First-principles data

Calculations on Ti₃Ta₂C₄(001) surface (C2/m, monoclinic) (film 19.6 angstroms in thickness) with SevenNet-l3i5 (machine-learned potential) yield a surface energy of 2.13 J/m². Calculations on K₂HfH₆(10-10) surface (P-62m, hexagonal) (film 16.3 angstroms in thickness) with r²SCAN yield a surface energy of 0.45 J/m². Calculations on Fe₂Pt₃(100) surface (Fdd2, orthorhombic) (film 6.9 angstroms in thickness) with r²SCAN yield a surface energy of 1.59 J/m². Calculations on Ag₂Cu₇(110) surface (I4/mmm, tetragonal) (film 5.8 angstroms in thickness) with DFT-LDA (remark: doubtful: it includes the strain energy of another functional's geometry) yield a surface energy of 1.66 J/m². Calculations on the (10-10) surface of LuPtSn (P-62m) (19.1 Å film) with HISS (remark: doubtful: it includes the strain energy of another functional's geometry) yield a surface energy of 1.52 J/m². Calculations on V₄W₃Cr(110) surface (P4/mmm, tetragonal) (film 6.4 angstroms in thickness) with r2SCAN+rVV10 yield a surface energy of 3.51 J/m². With optB88-vdW, we obtain for LaTaN₂O(110) surface (Pmc2₁, orthorhombic) (film 9.9 angstroms in thickness) (remark: doubtful: it includes the strain energy of another functional's geometry) a surface energy of 2.04 J/m². With GGA-PBEsol, we obtain for the (010) surface of BaSrCrO4 (P21/m) (11.5 Å film) a surface energy of 0.52 J/m². Calculations on LaFe₂C₂(010) surface (Fddd, orthorhombic) (film 8.5 angstroms in thickness) with GGA-PBEsol yield a surface energy of 1.66 J/m². Calculations on MgMnZn₆(010) surface (Amm2, orthorhombic) (film 8.3 angstroms in thickness) with BEEF-vdW (remark: doubtful: it includes the strain energy of another functional's geometry) yield a surface energy of 0.87 J/m². With PET-OMat-S (machine-learned potential), we obtain for Rh₂Pd₃(0001) surface (R-3m, rhombohedral) (film 11.1 angstroms in thickness) a surface energy of 2.23 J/m². Calculations on MgHg₂SeTe₂(010) surface (Cm, monoclinic) (film 6.8 angstroms in thickness) with HSE yield a surface energy of 0.22 J/m². Calculations on TiCoGeSi(100) surface (Pmn2₁, orthorhombic) (film 5.7 angstroms in thickness) with GGA-PBEsol yield a surface energy of 1.64 J/m². Calculations on Ga₂Al₂NP₃(11-20) surface (R3m, rhombohedral) (film 7.3 angstroms in thickness) with r²SCAN yield a surface energy of 0.59 J/m². With HISS, we obtain for ScAlGe(100) surface (P4/nmm, tetragonal) (film 7.7 angstroms in thickness) (remark: doubtful: it includes the strain energy of another functional's geometry) a surface energy of 1.19 J/m². With DFT-LDA, we obtain for CuSiAsS(11-20) surface (R3m, rhombohedral) (film 5.6 angstroms in thickness) (remark: doubtful: it includes the strain energy of another functional's geometry) a surface energy of 0.78 J/m². With PET-OMat-S (machine-learned potential), we obtain for Be₆NiZn(11-20) surface (R-3m, rhombohedral) (film 7.3 angstroms in thickness) a surface energy of 1.50 J/m². Calculations on IrB(100) surface (P4/nmm, tetragonal) (film 12.8 angstroms in thickness) with r²SCAN yield a surface energy of 2.40 J/m². Calculations on wurtzite-stannite Ag₂ZnGeS₄(010) surface (film 13.9 angstroms in thickness) with PET-OMAD-S (machine-learned potential) yield a surface energy of 0.23 J/m². Calculations on Cd₃ZnS₃Te(010) surface (Cm, monoclinic) (film 8.3 angstroms in thickness) with HISS (remark: doubtful: it includes the strain energy of another functional's geometry) yield a surface energy of 0.26 J/m². With GGA-PBEsol, we obtain for Ta₄FePt(101) surface (P4/mcc, tetragonal) (film 7.9 angstroms in thickness) a surface energy of 2.88 J/m². Calculations on Ba₂SrCa(110) surface (F-43m, cubic) (film 9.9 angstroms in thickness) with HSE (remark: doubtful: it includes the strain energy of another functional's geometry) yield a surface energy of 0.34 J/m². With r2SCAN+SOC, we obtain for Ta₂RuN₃(10-10) surface (P-62m, hexagonal) (film 13.3 angstroms in thickness) a surface energy of 3.21 J/m². Calculations on Au₂Cu(10-10) surface (P-62m, hexagonal) (film 6.5 angstroms in thickness) with r2SCAN+D3(BJ) yield a surface energy of 1.53 J/m². With optB86b-vdW, we obtain for AuCu₂(001) surface (I4₁/amd, tetragonal) (film 23.0 angstroms in thickness) (remark: doubtful: it includes the strain energy of another functional's geometry) a surface energy of 1.37 J/m². With WC, we obtain for Rb₂LiIrH₆(11-20) surface (P-3m1, trigonal) (film 11.8 angstroms in thickness) (remark: doubtful: it includes the strain energy of another functional's geometry) a surface energy of 0.30 J/m². Calculations on Ru₂NiCu₅(11-20) surface (P3m1, trigonal) (film 5.1 angstroms in thickness) with PET-OMat-S (machine-learned potential) yield a surface energy of 1.94 J/m². With HSE, we obtain for RbTlCdSe₂(010) surface (C2/m, monoclinic) (film 8.8 angstroms in thickness) (remark: doubtful: it includes the strain energy of another functional's geometry) a surface energy of 0.25 J/m². With r2SCAN+D3(BJ)-ATM, we obtain for L10 VPt(101) surface (film 19.8 angstroms in thickness) a surface energy of 2.67 J/m². Calculations on the (100) surface of Sn2Ge3C (Imm2) (9.7 Å film) with GGA-PBEsol yield a surface energy of 0.58 J/m². Calculations on Ba₃Ca(11-20) surface (P-6m2, hexagonal) (film 4.2 angstroms in thickness) with DFT-LDA (remark: doubtful: it includes the strain energy of another functional's geometry) yield a surface energy of 0.46 J/m². Calculations on the (11-20) surface of Sr2AgO2Br (R-3m) (6.0 Å film) with r²SCAN yield a surface energy of 0.69 J/m².